formula & case & functional & remark & result \\
\hline
adsorbate-free Rh(111) & Cl atom (in Cl4Nb; bonded to Nb, and to Rh of the surface; one of 3 alike) of reacted NbCl5 (split into Cl4Nb (on Rh) and Cl (on Rh)), surface coverage 1.01 nm⁻² & r2SCAN ΔSCF on r2SCAN+rVV10 geometries & its lab check passed, but had no case like this; other products may be lower & core-level Cl 2p3/2 binding energy (from the Fermi level, calibrated to one measured line) 198.47 eV \\
half-monolayer (2×1) phase of O in triply coordinated sites on Mo(110) & Cl atom (bonded to Si, and to Mo of the surface) of intact adsorbed SiMe3Cl, surface coverage 0.89 nm⁻² & PBEsol ΔSCF on r2SCAN+rVV10 geometries & its lab check passed, but had no case like this; at best metastable, as a reacted form is lower & core-level Cl 2p3/2 binding energy (from the Fermi level, calibrated to one measured line) 199.67 eV \\
hydroxylated m-HfO$_{2}$($\bar{1}$11) with terminal and bridging OH coverages of 2.3 and 2.3 nm⁻² & Cl atom (in Cl3Zr; bonded to Zr) of reacted ZrCl4 (split into Cl3Zr (on Hf and O) and Cl (on Hf)), surface coverage 0.76 nm⁻² & PBEsol ΔSCF on r2SCAN+rVV10 geometries & its lab check passed, but had no case like this; other products may be lower & core-level Cl 2p3/2 binding energy (from the vacuum level of the adsorbate-free surface, calibrated to one measured line) 203.37 eV \\
Si(100)-p(2×2) (clean, buckled dimers) & Cl atom (bonded to Si of the surface; one of 2 alike) of reacted ZrCl4 (split into Cl2Zr (on Si) and 2 × Cl (on Si)), surface coverage 0.85 nm⁻² & PBEsol ΔSCF on r2SCAN+rVV10 geometries & its lab check passed, but had no case like this; other products may be lower & core-level Cl 2p3/2 binding energy (from the vacuum level of the adsorbate-free surface, calibrated to one measured line) 203.85 eV \\
ZnO(0001) (wurtzite, hydroxylated, 5.6 bridging OH/nm²) & Cl atom (in AlCl2; bonded to Al) of the adsorbed product of the step O-H* + AlCl3 → O-AlCl2* + HCl, surface coverage 0.92 nm⁻² & r2SCAN ΔSCF on r2SCAN+rVV10 geometries & its lab check passed, but had no case like this; the slab has an unscreened polarization field; the slab's own field lowers the top's lines by roughly 0.2 eV against the substrate's; the product may have lower forms & core-level Cl 2p3/2 binding energy (from the vacuum level of the adsorbate-free surface, calibrated to one measured line) 202.45 eV \\
Si$_{0.5}$Ge$_{0.5}$(100)-(2×1):H with one H per dimer atom & Cl atom (in ClH2Si; bonded to Si) of the adsorbed product of the step Si-H* + SiH2Cl2 → Si-SiH2Cl* + HCl, surface coverage 0.82 nm⁻² & PBEsol ΔSCF on r2SCAN+rVV10 geometries & its lab check passed, but had no case like this; one random arrangement of the alloy; the product may have lower forms & core-level Cl 2p3/2 binding energy (from the vacuum level of the adsorbate-free surface, calibrated to one measured line) 204.22 eV \\
adsorbate-free Cu(111) & Cl atom (bonded to 3 Cu of the surface) of the adsorbed product of the step MoCl5 → MoCl4* + Cl*, surface coverage 1.14 nm⁻² & PBEsol ΔSCF on r2SCAN+rVV10 geometries & its lab check passed, but had no case like this; the product may have lower forms & core-level Cl 2p3/2 binding energy (from the Fermi level, calibrated to one measured line) 198.38 eV \\
low-cristobalite SiO$_{2}$ (101) facet terminated by single silanols at 4.9/nm² & Cl atom (in AlCl; bonded to Al) of reacted AlCl (turned into AlClHO (with OH from the slab, on O and Si)), surface coverage 0.61 nm⁻² & PBEsol ΔSCF on r2SCAN+rVV10 geometries & its lab check passed, but had no case like this; other products may be lower & core-level Cl 2p3/2 binding energy (from the vacuum level of the adsorbate-free surface, calibrated to one measured line) 204.67 eV \\
bare CoSi2(111), ending in a Si-Co-Si trilayer & Cl atom (in C2H6ClSi; bonded to Si) of reacted SiMe2Cl2 (split into C2H6ClSi (on Co) and Cl (on Co and Si)), coverage 0.91 per nm² & PBEsol ΔSCF on r2SCAN+rVV10 geometries & its lab check passed, but had no case like this; other products may be lower & core-level Cl 2p3/2 binding energy (from the Fermi level, calibrated to one measured line) 198.33 eV \\
bare, unpassivated (0001) surface of the α polymorph of Al$_{2}$O$_{3}$ & Cl atom (bonded to Al of the surface) of reacted SiCl4 (split into Cl3Si (on Al and O) and Cl (on Al)), surface coverage 0.73 nm⁻² & r2SCAN ΔSCF on r2SCAN+rVV10 geometries & its lab check passed, but had no case like this; other products may be lower & core-level Cl 2p3/2 binding energy (from the vacuum level of the adsorbate-free surface, calibrated to one measured line) 202.86 eV \\
adsorbate-free Ru(0001) & Cl atom (bonded to Ti, and to Ru of the surface; one of 2 alike) of intact adsorbed TiCl4, surface coverage 0.99 nm⁻² & RPBE ΔSCF on r2SCAN+rVV10 geometries & its lab check passed, but had no case like this & core-level Cl 2p3/2 binding energy (from the Fermi level, calibrated to one measured line) 198.52 eV \\
AlN (10$\bar{1}$0) face with all top aluminum sites singly occupied by NH$_{2}$ and all top nitrogen sites singly occupied by hydrogen & Cl atom (in CH3AlCl; bonded to Al; accepting 3 H bonds from N) of the adsorbed product of the step N-H* + AlMe2Cl → N-AlMeCl* + CH4, surface coverage 1.08 nm⁻² & HSE06 ΔSCF on r2SCAN+rVV10 geometries & its lab check passed, but had no case like this; the product may have lower forms & core-level Cl 2p3/2 binding energy (from the vacuum level of the adsorbate-free surface, calibrated to one measured line) 203.23 eV \\
amorphous InGaZnO$_{4}$ with 6.9 OH groups/nm² & Cl atom (in Cl3Hf; bonded to Hf; one of 2 alike) of the adsorbed product of the step O-H* + HfCl4 → O-HfCl3* + HCl, surface coverage 0.86 nm⁻² & PBEsol ΔSCF on r2SCAN+rVV10 geometries & its lab check passed, but had no case like this; one small patch, and a learned potential made the glass; the surface is metastable, as it has a lower form; the product may have lower forms & core-level Cl 2p3/2 binding energy (from the vacuum level of the adsorbate-free surface, calibrated to one measured line) 203.95 eV \\
gaseous tin tetrachloride (SnCl4) & Cl atom (bonded to Sn; one of 4 alike), isolated gas-phase molecule & RPBE ΔSCF on r2SCAN+rVV10 geometries & - & core-level Cl 2p3/2 binding energy (from the vacuum level, calibrated to one measured line) 206.16 eV; core-level Cl 2p3/2 binding-energy shift (relative to Cl bonded to H in gaseous HCl) -1.23 eV \\
adsorbate-free Ir(111) & Cl atom (bonded to 3 Ir of the surface) of reacted SnCl4 (split into Cl3Sn (on Ir) and Cl (on Ir)), surface coverage 0.98 nm⁻² & RPBE ΔSCF on r2SCAN+rVV10 geometries & its lab check passed, but had no case like this; other products may be lower & core-level Cl 2p3/2 binding energy (from the Fermi level, calibrated to one measured line) 198.80 eV \\
bare NiAl(110) & Cl atom (in Cl2HSi; bonded to Si; one of 2 alike) of reacted SiHCl3 (split into Cl2HSi (on Ni) and Cl (on Al and Ni)), coverage 1.08 per nm² & RPBE ΔSCF on r2SCAN+rVV10 geometries & its lab check passed, but had no case like this; other products may be lower & core-level Cl 2p3/2 binding energy (from the Fermi level, calibrated to one measured line) 199.13 eV \\
La$_{2}$O$_{3}$(0001) (hexagonal phase, clean surface) & Cl atom (in Cl3Hf; bonded to Hf) of the adsorbed product of the step HfCl4 → HfCl3* + Cl*, surface coverage 0.83 nm⁻² & HSE06 ΔSCF on r2SCAN+rVV10 geometries & its lab check passed, but had no case like this; the product may have lower forms; a little less sure, as it converged slowly & core-level Cl 2p3/2 binding energy (from the vacuum level of the adsorbate-free surface, calibrated to one measured line) 202.79 eV \\
bare monoclinic ZrO2(-111) & Cl atom (in Cl3Si; bonded to Si) of reacted SiCl4 (split into Cl3Si (on O and Zr) and Cl (on Zr)), coverage 0.75 per nm² & r2SCAN ΔSCF on r2SCAN+rVV10 geometries & its lab check passed, but had no case like this; other products may be lower & core-level Cl 2p3/2 binding energy (from the vacuum level of the adsorbate-free surface, calibrated to one measured line) 205.66 eV \\
gaseous zirconium tetrachloride (ZrCl4) & Cl atom (bonded to Zr; one of 4 alike), isolated gas-phase molecule & HSE06 ΔSCF on r2SCAN+rVV10 geometries & its lab check passed, but lacked some of these elements & core-level Cl 2p3/2 binding energy (from the vacuum level, calibrated to one measured line) 206.03 eV; core-level Cl 2p3/2 binding-energy shift (relative to Cl bonded to H in gaseous HCl) -1.36 eV \\
pristine NiSi(010) in the Pnma setting with b as the smallest lattice parameter & Cl atom (bonded to Si, and to Ni of the surface; one of 2 alike) of intact adsorbed SiCl4, surface coverage 0.89 nm⁻² & RPBE ΔSCF on r2SCAN+rVV10 geometries & its lab check passed, but had no case like this; the thin slab distorts; the surface is metastable, as it has a lower form; at best metastable, as a reacted form is lower & core-level Cl 2p3/2 binding energy (from the Fermi level, calibrated to one measured line) 198.46 eV \\
adsorbate-free β-Si$_{3}$N$_{4}$(0001) & Cl atom (bonded to Si, and to Si of the surface) of intact adsorbed SiMe3Cl, surface coverage 0.67 nm⁻² & r2SCAN ΔSCF on r2SCAN+rVV10 geometries & its lab check passed, but had no case like this; the surface is metastable, as it has a lower form; at best metastable, as a reacted form is lower & core-level Cl 2p3/2 binding energy (from the vacuum level of the adsorbate-free surface, calibrated to one measured line) 206.41 eV \\
Ge(100)-(2×1):H,OH with one of each on every dimer and all OH along the same edge of the row & Cl atom (in ClMoO2; bonded to Mo) of the adsorbed product of the step O-H* + MoO2Cl2 → O-MoO2Cl* + HCl, surface coverage 0.78 nm⁻² & r2SCAN ΔSCF on r2SCAN+rVV10 geometries & its lab check passed, but had no case like this; the product may have lower forms; less sure, as electrons probably drifted into a level that the hole pulls down & core-level Cl 2p3/2 binding energy (from the vacuum level of the adsorbate-free surface, calibrated to one measured line) 203.78 eV \\
GaN(0001), with three Cl for every four top Ga atoms & surface Cl atom (bonded to Ga; 0.2 Å below the surface's top heavy atom; one of 3 alike) & HSE06 ΔSCF on r2SCAN+rVV10 geometries & its lab check passed, but had no case like this; the slab has an unscreened polarization field & core-level Cl 2p3/2 binding energy (from the vacuum level, calibrated to one measured line) 204.86 eV \\
clean TiN(100) surface & Cl atom (bonded to Ti of the surface) of reacted SiCl4 (split into Cl3Si (on Ti) and Cl (on Ti)), surface coverage 0.86 nm⁻² & PBEsol ΔSCF on r2SCAN+rVV10 geometries & its lab check passed, but had no case like this; other products may be lower & core-level Cl 2p3/2 binding energy (from the Fermi level, calibrated to one measured line) 197.93 eV \\